First-principles data

We ran r²SCAN ΔSCF on r²SCAN+rVV10 geometries on a surface O atom (bonded to 2 Ru, and to Mo of the adsorbate; 0.4 Å above the adsorbate-free surface's top heavy atom) beside reacted MoO2Cl2 (split into ClMoO2 (on O and Ru) and Cl (on Ru)) on Ru(0001)-(2×2) with 0.25 ML of O in hcp sites (surface coverage 0.99 nm⁻²) (remark: its lab check passed, but had no case like this; other products may be lower) and found that its O 1s BE (vs. EF, one-point calibration to experiment) is 530.21 eV.

We ran r²SCAN ΔSCF on r²SCAN+rVV10 geometries on a surface O atom (bonded to H and Si, and to Zr of the adsorbate; level with the adsorbate-free surface's top heavy atom) beside the adsorbed product of the step O-Zr(NMe2)3* + NH3 → O-Zr(NH2)(NMe2)2* + HNMe2 (earlier: Zr(NMe2)4 binds at O-H and loses NMe2 as HNMe2) on α-cristobalite SiO2(101) with 4.9 single silanols per nm² (coverage 0.61 per nm²) (remark: its lab check passed, but had no case like this; the product may have lower forms) and found that its BE(O 1s) relative to E_vac of the surface prior to adsorption (single-line experimental calibration) is 538.95 eV, its O 1s CLS relative to the substrate component is 0.97 eV, its initial-state contribution to the O 1s core-level shift relative to the substrate peak is 0.81 eV and its final-state contribution to the O 1s core-level shift relative to the substrate peak is 0.16 eV.

When a surface O atom (bonded to 2 H and Hf; donating an H bond to O; 0.1 Å above the adsorbate-free surface's top heavy atom) beside reacted HI (split into I (on Hf) and H (on O)) on hydroxylated monoclinic HfO₂ (1̄11) facet with 2.3 terminal OH and 2.3 μ-OH groups per nm² (surface coverage 0.76 nm⁻²) is calculated with PBEsol ΔSCF on r²SCAN+rVV10 geometries (remark: its lab check passed, but had no case like this; other products may be lower), the BE(O 1s) relative to E_vac of the surface prior to adsorption (single-line experimental calibration) is 538.63 eV and the O 1s CLS relative to the substrate component is 3.28 eV.

When a surface O atom (bonded to H and 2 Al; donating an H bond to O; 2.5 Å below the adsorbate-free surface's top heavy atom) beside intact adsorbed SiH2 on a-Al₂O₃ (7.2 OH/nm²) (surface coverage 0.90 nm⁻²) is calculated with r²SCAN ΔSCF on r²SCAN+rVV10 geometries (remark: its lab check passed, but had no case like this; one small patch, and a learned potential made the glass; the surface is metastable, as it has a lower form; at best metastable, as a reacted form is lower; a bond of the surface opens), the BE(O 1s) relative to E_vac of the surface prior to adsorption (single-line experimental calibration) is 538.14 eV, the O 1s CLS relative to the substrate component is 2.11 eV, the initial-state contribution to the O 1s core-level shift relative to the substrate peak is 1.56 eV and the final-state contribution to the O 1s core-level shift relative to the substrate peak is 0.55 eV.

When an O atom (in C13H17HfO; bonded to C and Hf; accepting an H bond from N) of the adsorbed product of the step N-H* + Hf(MeCp)2Me(OMe) → N-Hf(MeCp)2(OMe)* + CH4 on NH₂/NH-terminated β-Si₃N₄(0001) with 6.0 NH₂ nm⁻² and 6.0 NH nm⁻² (surface coverage 0.67 nm⁻²) is calculated with PBEsol ΔSCF on r²SCAN+rVV10 geometries (remark: its lab check passed, but had no case like this; the product may have lower forms), the BE(O 1s) relative to E_vac of the surface prior to adsorption (single-line experimental calibration) is 535.72 eV.

When a surface O atom (bonded to 2 H and Zn; donating an H bond to Cl, donating an H bond to O; 0.2 Å below the adsorbate-free surface's top heavy atom) beside reacted HCl (split into Cl (on In) and H (on O)) on a-InGaZnO₄ (6.9 OH/nm²) (surface coverage 0.86 nm⁻²) is calculated with PBEsol ΔSCF on r²SCAN+rVV10 geometries (remark: its lab check passed, but had no case like this; one small patch, and a learned potential made the glass; the surface is metastable, as it has a lower form; other products may be lower), the BE(O 1s) relative to E_vac of the surface prior to adsorption (single-line experimental calibration) is 537.30 eV and the O 1s CLS relative to the substrate component is 2.66 eV.

When a surface O atom (bonded to H and 2 La, and to Hf of the adsorbate; level with the adsorbate-free surface's top heavy atom) beside the adsorbed product of the step O-H* + O-Hf(NMe2)3* → (O)2Hf(NMe2)2* + HNMe2 (earlier: Hf(NMe2)4 binds at O-H and loses NMe2 as HNMe2) on hydroxylated hexagonal La₂O₃(0001) (10.0 OH/nm²) (surface coverage 0.83 nm⁻²) is calculated with HSE06 ΔSCF on r²SCAN+rVV10 geometries (remark: its lab check passed, but had no case like this; one of several forms of this termination; the surface is metastable, as it has a lower form; the product may have lower forms; a little less sure, as it converged slowly), the BE(O 1s) relative to E_vac of the surface prior to adsorption (single-line experimental calibration) is 534.85 eV.

We ran HSE06 ΔSCF on r²SCAN+rVV10 geometries on a surface O atom (bonded to H and Ta, and to Hf of the adsorbate; 0.9 Å below the adsorbate-free surface's top heavy atom; one of 2 alike) beside the adsorbed product of the step O-HfCl3* + H2O → O-HfCl2(OH)* + HCl (earlier: HfCl4 binds at O-H and loses Cl as HCl) on a-Ta₂O₅ (4.7 OH/nm²) (surface coverage 0.79 nm⁻²) (remark: its lab check passed, but had no case like this; one small patch, and a learned potential made the glass; the surface is metastable, as it has a lower form; the product may have lower forms) and found that its BE(O 1s) relative to E_vac of the surface prior to adsorption (single-line experimental calibration) is 536.74 eV and its O 1s CLS relative to the substrate component is 1.43 eV.

When an O atom (bonded to Ru, and to 3 Mo of the surface; one of 3 alike) of intact adsorbed RuO4 on Mo(110)-(2×1) with 0.5 ML of O in threefold hollow sites (surface coverage 0.89 nm⁻²) is calculated with r²SCAN ΔSCF on r²SCAN+rVV10 geometries (remark: its lab check passed, but had no case like this; partly dissociated, with a bond stretched by over 18%; at best metastable, as a reacted form is lower; a bond of the surface opens), the O 1s BE (vs. EF, one-point calibration to experiment) is 530.58 eV.

When an O atom (in C4H10AlO; bonded to C and Al, and to Ir of the surface) of reacted AlMe2(OiPr) (split into C4H10AlO (on Ir and O) and CH3 (on O)) on (2×2)-O_fcc/Ir(111) at θ_O = 0.25 (surface coverage 0.98 nm⁻²) is calculated with r²SCAN ΔSCF on r²SCAN+rVV10 geometries (remark: its lab check passed, but had no case like this; other products may be lower), the O 1s BE (vs. EF, one-point calibration to experiment) is 530.83 eV.

We ran r²SCAN ΔSCF on r²SCAN+rVV10 geometries on an O atom (bonded to 2 Si of the surface) of reacted N2O (split into N2 (with no bond to the surface) and O (on Si)) on bare Si(100) in the p(2×2) buckled-dimer reconstruction (surface coverage 0.85 nm⁻²) (remark: other products may be lower) and found that its BE(O 1s) relative to E_vac of the surface prior to adsorption (single-line experimental calibration) is 536.24 eV.